Simulation summary

1. Ag2Cu2In (R-3m), (10-11) surface, 7.5 Å film: r2SCAN+D3(BJ)-ATM computed band gap 0.0 eV
2. Ra$_{2}$ZrO$_{4}$ (I4/mmm, no. 139), (001) surface, 13.8 Å film: r²SCAN computed band gap 3.0 eV